When a V(110)/Zr-terminated orthorhombic perovskite-type SrZrO3(010) stack is calculated with r²SCAN+rVV10 (remark: this method failed a lab check: a work of adhesion's change between two substrates), the work of separation is 2.15 J m-2, the work of adhesion Wad (at most 2γ_metal) is 2.15 J m-2 and the equilibrium contact angle is 105 °.
We ran r²SCAN+rVV10 on the trigonal Co2AlSi2(01-11)/β-Mo2N(100) interface and found that its work of separation is 3.12 J m-2, its closest atomic contact across the interface is 1.96 Å and its work function of Co2AlSi2 minus that of Mo2N is 0.720 eV.
We ran GGA-PBEsol on VCo3 [Pm-3m] and found that its bulk modulus K is 280 GPa.
When Fd-3m LaRu2(100) on Fm-3m LiCl(100) is calculated with r²SCAN+rVV10 with HSE06 band edges (remark: this method failed a lab check: a barrier's change between two metals on one substrate), the electron injection barrier is 3.25 eV and the hole injection barrier is 4.64 eV.
We ran r²SCAN+rVV10 on the loellingite FeAs2(010)/olivine-type Ca2GeO4(010) interface and found that its work of separation is 0.822 J m-2, its closest atomic contact across the interface is 2.21 Å and its interfacial dipole is 1.21 eV.
When the orthorhombic Al4CO4(010)/monoclinic SrAl4O7(100) interface is calculated with r²SCAN+rVV10 with HSE06 band edges, the barrier height for holes going from Al4CO4 to SrAl4O7 is -0.428 eV and the barrier height for electrons going from SrAl4O7 to Al4CO4 is -0.811 eV.
We ran r²SCAN+rVV10 on the hexagonal Ru(10-11)/C49 ZrSi2(010) interface and found that its work of separation is 5.84 J m-2, its closest atomic contact across the interface is 2.34 Å and its work function of Ru minus that of ZrSi2 is -0.413 eV.
When a fcc Au(110)/monoclinic Ga2S3(010) Schottky contact is calculated with r²SCAN+rVV10 with HSE06 band edges (remark: this method failed a lab check: a barrier's change between two metals on one substrate), the electron injection barrier is 1.49 eV and the hole injection barrier is 1.48 eV.
We ran r²SCAN+rVV10 with HSE06 band edges on the tetragonal ZrO2(100)/orthorhombic ZnGeN2(010) interface and found that its barrier height for holes going from ZrO2 to ZnGeN2 is -1.80 eV and its barrier height for electrons going from ZnGeN2 to ZrO2 is 0.626 eV.
We ran r²SCAN+rVV10 with HSE06 band edges on the hexagonal BN(0001)/rhombohedral Bi2Te2S(0001) interface and found that its barrier height for holes going from BN to Bi2Te2S is -1.27 eV and its barrier height for electrons going from Bi2Te2S to BN is 4.02 eV.
We ran r²SCAN on Zn2SiO4 [Fd-3m] and found that its bulk modulus K is 211 GPa.
We ran derived from HSE06 and from an estimate of the branch point (r²SCAN) on HgCd2ZnS4 [Pmn21] and found that its shifted branch point energy EBP above the conduction band edge is -0.30 eV.
When the cubic CoSi2(110)/hexagonal NiSb(10-10) interface is calculated with r²SCAN+rVV10, the work of separation is 1.84 J m-2, the closest atomic contact across the interface is 2.51 Å and the work function of CoSi2 minus that of NiSb is 0.293 eV.
When the (110) surface of Sc6In2O [Fm-3m] is calculated with r²SCAN, the workfunction is 3.43 eV.
When a cubic Nb3Ge(100)/hexagonal BeO(10-10) Schottky contact is calculated with r²SCAN+rVV10 with HSE06 band edges (remark: this method failed a lab check: a barrier's change between two metals on one substrate), the electron injection barrier is 4.84 eV and the hole injection barrier is 4.76 eV.
We ran r²SCAN+rVV10 on the tetragonal HfSiS(001)/β′-NbRu(101) interface and found that its work of separation is 1.98 J m-2, its closest atomic contact across the interface is 2.40 Å and its work function of HfSiS minus that of NbRu is 0.214 eV.